At the DFT (PBEsol) level, Nb5C2N3 (R-3m) (remark: doubtful) shows an electronic density of states near the Fermi level (within about 0.2 eV) of 0.404 states/eV per atom.
According to DFT (PBEsol), ZrWN2 (P4/mmm, #123) has a mean atomic volume of 10.8 A^3/atom.
At the HSEsol level, tetragonal SiS2 (I-42d, #122) (uniaxial strain ∥ [100]: -4.5%) shows a theoretical electronic band gap of 3.68 eV.
At the DFT-LDA level, TaWCo3Cu (R3m, #160) shows an electronic density of states near the Fermi level (within about 0.2 eV) of 1.319 states/eV per atom.
According to DFT (PBE), YInSi2O7 (C2, #5) has an electron band mass of 0.47 m_0.
At the DFT (PBE) level, a sheet of TiSnS4 shows an a-axis lattice constant of 3.549 angstrom, a unit-cell edge length b of 6.300 angstrom, a mean NN distance of 2.485 angstrom, a thickness d from the bottommost to the topmost atom of 2.905 angstrom, a d_min(Sn–first shell) of 2.551 angstrom and a longest Sn bond length in the first coordination shell of 2.625 angstrom.
At the SevenNet-l3i5 (machine-learned potential) level, ordered Sn0.2Si0.3Ge0.5 (R3m, #160) shows a wavenumber of the lowest-lying optical phonon at the Brillouin zone centre (negative if imaginary) of 30.73 cm^-1.
According to r2SCAN meta-GGA, MnGa4 (Im-3m, #229) (biaxially strained by +2.4% in the (001) plane) has a mean atomic volume of 17.9 A^3/atom.
At the DFT (PBE) level, SrLi4CTe (R3m) (at 9 GPa) shows a relative volume change of -17.47 %.
According to PBE+D3(BJ), ordered In0.25Ga0.75P (P-4m2, #115) (remark: doubtful: it includes the strain energy of another functional's geometry) has a ΔHf of -0.32 eV per atom.
At the MACE-MPA-0 (machine-learned potential) level, NbVN2 (Pmm2) shows a mean atomic volume of 9.9 A^3/atom.
According to AM05, CuGaBTe4 (I-4, #82) (remark: without LO-TO splitting) has an ω_max(Γ) of 550 cm^-1.
According to PET-OMat-S (machine-learned potential), Cd3Mg3P4 (P-42m) has a mean atomic volume of 23.1 A^3/atom.
According to PBE+D3(BJ), CdGa2GeO6 (P-3m1, #164) has a ΔHf of -1.51 eV per atom.
According to MACE-MPA-0 (machine-learned potential), Co2AgAl (P-6m2, #187) has a wavenumber of the lowest-lying optical phonon at the Brillouin zone centre (negative if imaginary) of 70.12 cm^-1.
At the DFT (PBEsol) level, LuYO2F2 (R3m, #160) shows an electron band mass of 1.37 m_0.